Computed values

CaPtAuAl$_2$ (Fmm2) by HSE06 hybrid DFT -> near-Fermi-level density of states (DOS, window half-width ≈ 0.4 eV) 0.409 states/eV per atom, Voigt–Reuss–Hill shear modulus 22.78 GPa, E$_{VRH}$ 63.00 GPa, ν (Hill average) 0.383, polycrystalline longitudinal elastic wave velocity v$_l$ 3.829 km/s, shear sound speed (polycrystalline) 1.667 km/s
HfZrCS (P-3m1) by GGA-PBEsol -> near-Fermi-level density of states (DOS, window half-width ≈ 0.4 eV) 0.209 states/eV per atom
Sr$_2$Au (I4/mcm), Zn atom occupying an Au lattice site (ZnAu), 1 in 8 by HSE06 hybrid DFT -> near-Fermi-level density of states (DOS, window half-width ≈ 0.4 eV) 0.655 states/eV per atom
WC-type TaN, Pd atom occupying a Ta lattice site (PdTa), 12.5% Pd by HSE06 hybrid DFT -> near-Fermi-level density of states (DOS, window half-width ≈ 0.4 eV) 0.217 states/eV per atom
Sc$_3$Sb$_2$Te (P6$_3$/mmc), Cl atom occupying a Te lattice site (ClTe), 1 in 6 by r2SCAN meta-GGA -> near-Fermi-level density of states (DOS, window half-width ≈ 0.4 eV) 0.458 states/eV per atom
CaCu$_{11}$Si (P$\bar{1}$), neutral H interstitial defect ($\mathrm{H_{i}}$), 26-atom cell by DFT-LDA -> near-Fermi-level density of states (DOS, window half-width ≈ 0.4 eV) 0.307 states/eV per atom
Rb$_2$PdAgF$_6$ (I4/mmm), neutral native Ag interstitial ($\mathrm{Ag_{i}}$), 30-atom cell by HSE06 hybrid DFT (remark: doubtful: the run may have ended in a false, metastable or unconverged electronic or spin state) -> near-Fermi-level density of states (DOS, window half-width ≈ 0.4 eV) 0.115 states/eV per atom
BaScP$_2$O$_8$ (P$\bar{3}$m1), neutral H interstitial defect ($\mathrm{H_{i}}$), 36-atom cell by HSE06 hybrid DFT -> near-Fermi-level density of states (DOS, window half-width ≈ 0.4 eV) 0.447 states/eV per atom